Calculations on Sr<sub>3</sub>ScP<sub>3</sub> (P2<sub>1</sub>/c) with r2SCAN+rVV10 yield a splitting of the top two valence bands of 0.00 eV.
Calculations on RaCa<sub>4</sub>Te<sub>5</sub> (C2/m) with r2SCAN+rVV10 yield a NN Ca–Te separation of 3.14 Å and a NN Ra–Te separation of 3.44 Å.
Calculations on FeNi<sub>2</sub>Ir<sub>3</sub> (C2/m) with DFT (r2SCAN) yield an average volume of iron atoms by Bader partitioning of 9.8 Å3, an average volume of nickel atoms by Bader partitioning of 10.4 Å3 and an average volume of iridium atoms by Bader partitioning of 15.5 Å3.
Calculations on MoCoP<sub>2</sub> (P6<sub>3</sub>/mmc) with DFT (r2SCAN) yield an average volume of molybdenum atoms by Bader partitioning of 13.7 Å3, an average volume of cobalt atoms by Bader partitioning of 9.5 Å3 and an average volume of phosphorus atoms by Bader partitioning of 14.5 Å3.
With hybrid DFT (HSE06), we obtain for BiSb (P2/m) a computed band gap with SOC of 0.00 eV.
With r2SCAN+rVV10, we obtain for ZrGeSeS<sub>3</sub> (Cmc2<sub>1</sub>) a shear modulus G of 21.4 GPa, an E-modulus of 52.4 GPa, a negative ratio of transverse to axial strain of 0.23, a crystal density of 4.18 g cm⁻³, a bulk modulus of elasticity of 27.7 GPa and an A^U of 2.0.
With r2SCAN+rVV10, we obtain for Sr4As3 (Pbam) an average net Bader charge per Sr atom of 1.38 e and an average net Bader charge per As atom of -1.84 e.
Calculations on MgRh4Zn3 (R-3m) with DFT (r2SCAN) yield a mean atomic volume of 13.6 Å³/atom.
With r2SCAN+rVV10, we obtain for C<sub>16</sub>H<sub>12</sub>Cl<sub>4</sub>N<sub>2</sub>O<sub>2</sub> (C2/c) a mean atomic volume of 10.8 Å³/atom.
Calculations on RbPtF<sub>6</sub> (P-1) with DFT (r2SCAN) yield a heat of formation of -1.94 eV atom⁻¹.
With DFT (r2SCAN), we obtain for Ba<sub>2</sub>Co<sub>2</sub>As<sub>2</sub>N (P-1) a ρ × λ (worst axis) of 87.8 ×10⁻¹⁶ Ω m².
With r2SCAN+U, we obtain for LiCrSnF<sub>6</sub> (P312) a magnetic moment per atom of 0.33 μB per atom.
With DFT (r2SCAN), we obtain for ScCo2Sb (Fm-3m) a Sc-3d N(E<sub>F</sub>) per eV per Sc atom of 0.24, a Co-3d N(E<sub>F</sub>) per eV per Co atom of 0.10, a Sb-5s N(E<sub>F</sub>) per eV per Sb atom of 0.006 and a Sb-5p N(E<sub>F</sub>) per eV per Sb atom of 0.076.
Calculations on BaSrZn (P4/nmm) with r2SCAN+rVV10 yield a Sr quadrupolar coupling magnitude of 7.30 MHz, a highest Sr NQR frequency of 1.22 MHz, a principal EFG component V<sub>zz</sub> at the Zn site of 0.61 ×10²¹ V/m², an asymmetry parameter η of the Zn EFG tensor of 0.00, a Zn quadrupolar coupling magnitude of 1.80 MHz and a highest Zn NQR frequency of 0.540 MHz.
With r2SCAN+rVV10 shifted to the HSE06 gap, we obtain for ZnGaAlTe<sub>2</sub>Se<sub>2</sub> (C2) a computed absorption onset energy minus bandgap of 0.29 eV, a direct-transition absorption onset at α = 10 × 10⁴ cm⁻¹ of 2.85 eV, an α<sub>dir</sub>(589 nm) of 0.00 per μm and a photovoltaic efficiency limit of a 0.5 μm film from direct optical transitions of 12.2 %.
Calculations on ZrIr<sub>2</sub> (I4<sub>1</sub>/amd) with DFT (r2SCAN) yield an imaginary dielectric function ε<sub>2</sub> (interband only) at 0.5 eV of 69, an imaginary dielectric function ε<sub>2</sub> (interband only) at 0.75 eV of 31, an imaginary dielectric function ε<sub>2</sub> (interband only) at 1 eV of 30, an imaginary dielectric function ε<sub>2</sub> (interband only) at 1.25 eV of 24, an imaginary dielectric function ε<sub>2</sub> (interband only) at 1.5 eV of 20 and an imaginary dielectric function ε<sub>2</sub> (interband only) at 2 eV of 31.